Crystal  Space group  Functional  Work function [eV]
BaAg₃Al₅(001)  Cmcm, no. 63  DFT-r2SCAN  2.80
Ta₃C₂O(310)  C2/m, no. 12  DFT-r2SCAN  3.24